Relaxed structures from a DFT study of Mg on Si's site in SiC (P63mc); 4H polytype

They can include metastable forms, forms that only their symmetry keeps from distorting, and reference structures, such as a clean host or a free molecule. Many lattices were held, and may come from another functional. Learned potentials proposed many of the starting structures, and made any amorphous part.

A supercell with the defect (48 C, 1 Mg and 47 Si atoms, charge +1, net moment 3 μB), relaxed in r2SCAN:
96
Lattice="9.2337 5.3311 0 -9.2337 5.3311 0 0 5.3311 10.0772" pbc="T T T"
Si -4.618 2.667 0.002
Si -1.532 7.996 0.001
C -1.531 2.671 1.878
C 1.536 2.665 1.886
C -6.171 5.336 1.878
C -3.064 5.336 1.878
C 0.001 5.332 1.889
C 3.078 5.319 1.878
C 6.154 5.32 1.88
C -4.618 7.993 1.889
C -1.538 7.995 1.889
C 1.528 8.001 1.878
C 4.614 7.998 1.921
C -0.003 10.662 1.89
Si 0.001 1.775 2.515
Si -1.535 4.443 2.515
Si 1.537 4.439 2.514
Si 4.616 4.437 2.514
Si -4.617 4.477 2.497
Si -6.16 7.111 2.516
Si -3.076 7.11 2.514
Si -0.004 7.106 2.518
Si 3.049 7.092 2.496
Si 6.181 7.094 2.493
Si -1.538 9.77 2.515
Si 1.535 9.773 2.515
C 2.884 6.989 4.345
C 6.357 6.991 4.343
C 4.621 10 4.344
C -1.533 4.443 4.413
C 1.529 4.428 4.41
C -6.164 7.129 4.411
C -3.072 7.123 4.411
C -0.023 7.103 4.414
C -4.615 9.766 4.412
C -1.529 9.759 4.411
C 1.539 9.771 4.412
C 0.019 12.435 4.409
Si 0.003 5.332 5.042
Si -7.691 7.996 5.05
Si -4.618 7.992 5.042
Si -1.538 7.992 5.05
Mg 4.616 7.997 4.991
Si 0.001 10.661 5.042
Si 3.056 10.686 5.049
Si 3.075 5.293 5.053
Si -3.049 5.35 5.052
Si 1.505 8.002 5.051
Si 7.73 8.008 5.051
Si -3.071 10.624 5.054
C 0.001 5.332 6.927
C -4.618 7.994 6.927
C -1.541 7.997 6.932
C 1.532 7.998 6.93
C -6.158 10.655 6.933
C -3.078 10.655 6.933
C -0.002 10.663 6.925
C 3.073 10.667 6.931
C 6.16 10.666 6.933
C -1.535 13.329 6.929
C 1.538 13.329 6.93
C 4.615 7.996 7.136
Si -1.535 6.224 7.563
Si 1.536 6.22 7.559
Si -6.157 8.878 7.565
Si -3.081 8.878 7.564
Si -0.007 8.89 7.562
Si 3.05 8.9 7.571
Si 6.177 8.9 7.575
Si -4.619 11.523 7.576
Si -1.539 11.551 7.559
Si 1.532 11.555 7.562
Si 4.615 11.553 7.561
Si 0.003 14.222 7.562
C 1.535 6.222 9.45
C -1.537 11.554 9.449
C -1.539 6.223 9.454
C -6.157 8.884 9.458
C -3.08 8.883 9.457
C -0.001 8.89 9.451
C 3.069 8.888 9.467
C 6.163 8.888 9.471
C -4.618 11.54 9.472
C 1.536 11.554 9.452
C 4.616 11.553 9.456
C -0.001 14.221 9.451
Si -0.002 5.332 10.075
Si -1.536 8 10.068
Si 1.531 7.995 10.076
Si 4.616 7.995 10.073
Si -6.167 10.66 10.074
Si -3.068 10.66 10.073
Si 0.001 10.664 10.075
Si 3.076 10.666 10.07
Si 6.157 10.666 10.071
Si 1.534 13.331 10.068

A supercell with the defect (48 C, 1 Mg and 47 Si atoms, charge +1, net moment 3 μB), relaxed in HSE06:
96
Lattice="9.2337 5.3311 0 -9.2337 5.3311 0 0 5.3311 10.0772" pbc="T T T"
Si -4.618 2.667 0.001
Si 1.531 2.664 0
Si -1.532 7.996 0.001
C -1.53 2.671 1.878
C 1.536 2.665 1.887
C -6.171 5.336 1.879
C -3.064 5.335 1.878
C 0.001 5.331 1.89
C 3.078 5.319 1.879
C 6.154 5.32 1.88
C -4.618 7.993 1.889
C -1.538 7.995 1.889
C 1.527 8.001 1.878
C 4.615 7.997 1.922
C -0.003 10.662 1.89
Si 0.002 1.775 2.515
Si -1.535 4.443 2.515
Si 1.537 4.439 2.514
Si 4.617 4.437 2.514
Si -4.617 4.476 2.488
Si -6.16 7.111 2.515
Si -3.075 7.11 2.514
Si -0.004 7.106 2.517
Si 3.049 7.092 2.489
Si 6.181 7.093 2.486
Si -1.538 9.769 2.515
Si 1.535 9.773 2.515
C 2.877 6.986 4.344
C 6.362 6.987 4.341
C 4.62 10.008 4.342
C -1.533 4.443 4.413
C 1.529 4.428 4.41
C -6.164 7.128 4.412
C -3.072 7.122 4.411
C -0.023 7.102 4.414
C -4.615 9.766 4.413
C -1.529 9.759 4.411
C 1.538 9.772 4.413
C 0.019 12.435 4.41
Si 0.004 5.333 5.041
Si -7.692 7.996 5.048
Si -4.618 7.991 5.041
Si -1.539 7.992 5.048
Mg 4.616 7.997 4.99
Si -0.001 10.662 5.041
Si 3.074 5.287 5.054
Si -3.043 5.355 5.053
Si 1.498 8.005 5.052
Si 7.736 8.009 5.052
Si -3.07 10.617 5.055
Si 3.05 10.691 5.05
C 0.001 5.333 6.926
C -4.618 7.993 6.927
C -1.541 7.997 6.931
C 1.531 7.998 6.93
C -6.158 10.654 6.933
C -3.078 10.655 6.934
C -0.003 10.663 6.925
C 3.072 10.667 6.932
C 6.16 10.666 6.933
C -1.534 13.329 6.93
C 1.538 13.329 6.93
C 4.615 7.996 7.143
Si -1.534 6.224 7.563
Si 1.535 6.22 7.56
Si -6.157 8.877 7.565
Si -3.081 8.877 7.565
Si -0.008 8.891 7.562
Si 3.046 8.903 7.575
Si 6.183 8.902 7.578
Si -4.619 11.517 7.579
Si -1.538 11.551 7.559
Si 1.531 11.556 7.562
Si 4.615 11.553 7.561
Si 0.004 14.222 7.562
C 1.535 6.223 9.45
C -1.537 11.554 9.449
C -1.539 6.223 9.454
C -6.157 8.884 9.458
C -3.08 8.883 9.458
C -0.001 8.89 9.451
C 3.069 8.888 9.467
C 6.163 8.888 9.47
C -4.618 11.54 9.472
C 1.536 11.554 9.453
C 4.616 11.553 9.456
C -0.002 14.221 9.451
Si -0.002 5.333 10.075
Si -1.535 8 10.068
Si 4.616 7.995 10.074
Si -6.167 10.66 10.074
Si -3.068 10.66 10.073
Si 0.001 10.664 10.075
Si 3.075 10.665 10.071
Si 6.158 10.665 10.071
Si 1.533 13.331 10.068

A supercell with the defect (48 C, 1 Mg and 47 Si atoms, charge +1, net moment 3 μB), relaxed in PBEsol:
96
Lattice="9.2337 5.3311 0 -9.2337 5.3311 0 0 5.3311 10.0772" pbc="T T T"
Si -4.618 2.667 0.003
Si -1.531 7.996 0.001
C -1.531 2.673 1.877
C 1.536 2.665 1.886
C -6.172 5.336 1.878
C -3.062 5.336 1.877
C 0.002 5.332 1.889
C 3.078 5.318 1.877
C 6.153 5.32 1.879
C -4.618 7.992 1.887
C -1.537 7.995 1.891
C 1.528 8.002 1.877
C 4.614 7.998 1.917
C -0.004 10.663 1.89
Si -0.002 1.776 2.516
Si -1.535 4.445 2.516
Si 1.537 4.44 2.515
Si 4.616 4.436 2.513
Si -4.617 4.478 2.503
Si -6.16 7.11 2.516
Si -3.077 7.109 2.515
Si -0.003 7.106 2.52
Si 3.05 7.091 2.502
Si 6.179 7.094 2.499
Si -1.54 9.771 2.516
Si 1.534 9.773 2.516
C 2.888 6.988 4.346
C 6.354 6.992 4.342
C 4.623 9.997 4.344
C -1.531 4.444 4.412
C 1.528 4.425 4.409
C -6.164 7.129 4.41
C -3.07 7.125 4.41
C -0.023 7.102 4.415
C -4.615 9.764 4.411
C -1.528 9.758 4.41
C 1.539 9.771 4.411
C 0.02 12.435 4.409
Si 0.005 5.332 5.043
Si -4.617 7.99 5.042
Mg 4.616 7.998 4.996
Si 0.002 10.66 5.043
Si 3.063 10.682 5.047
Si -3.053 5.348 5.051
Si 3.075 5.296 5.051
Si -7.691 7.995 5.051
Si -1.537 7.991 5.052
Si 1.512 7.998 5.05
Si 7.724 8.006 5.05
Si -3.071 10.629 5.053
C 0 5.333 6.927
C -4.619 7.994 6.927
C -1.541 7.997 6.933
C 1.531 7.997 6.93
C -6.159 10.654 6.933
C -3.078 10.656 6.934
C -0.003 10.663 6.925
C 3.073 10.668 6.931
C 6.159 10.666 6.934
C -1.535 13.329 6.93
C 1.537 13.329 6.931
C 4.614 7.997 7.137
Si -1.536 6.223 7.563
Si 1.536 6.221 7.559
Si -6.157 8.879 7.564
Si -3.082 8.879 7.564
Si -0.006 8.89 7.561
Si 3.053 8.899 7.568
Si 6.173 8.898 7.574
Si -4.621 11.527 7.573
Si -1.539 11.552 7.558
Si 1.532 11.555 7.561
Si 4.615 11.553 7.56
Si 0.002 14.222 7.562
C 1.534 6.222 9.45
C -1.536 11.555 9.449
C -1.539 6.224 9.454
C -6.157 8.883 9.457
C -3.08 8.883 9.456
C -0.002 8.891 9.451
C 3.068 8.889 9.468
C 6.165 8.889 9.474
C -4.618 11.538 9.473
C 1.536 11.555 9.452
C 4.616 11.554 9.455
C -0.001 14.221 9.451
Si -0.002 5.333 10.075
Si -1.537 8 10.067
Si 1.53 7.995 10.075
Si 4.616 7.995 10.068
Si -6.167 10.659 10.073
Si -3.068 10.66 10.072
Si 0.001 10.665 10.075
Si 3.076 10.667 10.069
Si 6.157 10.667 10.07
Si 1.535 13.331 10.068

A supercell with the defect (48 C, 1 Mg and 47 Si atoms, charge +1, net moment 3 μB), relaxed in RPBE:
96
Lattice="9.2337 5.3311 0 -9.2337 5.3311 0 0 5.3311 10.0772" pbc="T T T"
Si -4.618 2.667 0.003
Si -1.531 7.996 0.001
C -1.531 2.672 1.878
C 1.536 2.665 1.886
C -6.172 5.336 1.878
C -3.063 5.336 1.877
C 0.002 5.332 1.889
C 3.078 5.318 1.877
C 6.153 5.32 1.879
C -4.618 7.992 1.887
C -1.538 7.995 1.89
C 1.528 8.002 1.877
C 4.614 7.998 1.919
C -0.004 10.663 1.89
Si -0.001 1.776 2.515
Si -1.535 4.444 2.516
Si 1.537 4.44 2.515
Si 4.616 4.436 2.513
Si -4.617 4.477 2.501
Si -6.16 7.11 2.516
Si -3.077 7.109 2.515
Si -0.004 7.106 2.519
Si 3.05 7.092 2.501
Si 6.179 7.094 2.498
Si -1.539 9.771 2.516
Si 1.534 9.773 2.515
C 2.888 6.989 4.346
C 6.354 6.992 4.343
C 4.622 9.997 4.345
C -1.532 4.444 4.412
C 1.528 4.426 4.409
C -6.164 7.129 4.41
C -3.071 7.125 4.41
C -0.023 7.102 4.414
C -4.615 9.765 4.411
C -1.528 9.758 4.41
C 1.539 9.771 4.411
C 0.019 12.435 4.409
Si 0.004 5.332 5.043
Si -4.617 7.991 5.042
Mg 4.617 7.997 4.997
Si 0.002 10.66 5.042
Si 3.061 10.683 5.048
Si -3.052 5.348 5.051
Si 3.075 5.295 5.051
Si -7.691 7.995 5.051
Si -1.537 7.991 5.051
Si 1.51 7.999 5.05
Si 7.726 8.007 5.05
Si -3.071 10.627 5.053
C 0 5.332 6.927
C -4.619 7.994 6.927
C -1.541 7.997 6.933
C 1.531 7.997 6.93
C -6.159 10.655 6.933
C -3.078 10.656 6.934
C -0.002 10.663 6.925
C 3.073 10.668 6.931
C 6.159 10.666 6.934
C -1.535 13.329 6.93
C 1.537 13.329 6.931
C 4.614 7.997 7.137
Si -1.535 6.223 7.563
Si 1.536 6.22 7.559
Si -6.157 8.879 7.565
Si -3.082 8.879 7.564
Si -0.006 8.89 7.561
Si 3.052 8.899 7.569
Si 6.174 8.899 7.574
Si -4.62 11.526 7.574
Si -1.539 11.552 7.558
Si 1.532 11.555 7.561
Si 4.615 11.553 7.561
Si 0.002 14.222 7.562
C 1.534 6.222 9.45
C -1.537 11.554 9.449
C -1.539 6.224 9.454
C -6.157 8.883 9.457
C -3.08 8.883 9.457
C -0.001 8.891 9.451
C 3.068 8.889 9.468
C 6.165 8.889 9.473
C -4.618 11.538 9.473
C 1.536 11.555 9.452
C 4.616 11.554 9.455
C -0.001 14.221 9.451
Si -0.002 5.332 10.075
Si -1.537 8 10.067
Si 1.53 7.995 10.075
Si 4.616 7.995 10.069
Si -6.167 10.659 10.073
Si -3.068 10.66 10.072
Si 0.001 10.665 10.075
Si 3.076 10.667 10.069
Si 6.157 10.667 10.07
Si 1.535 13.331 10.068
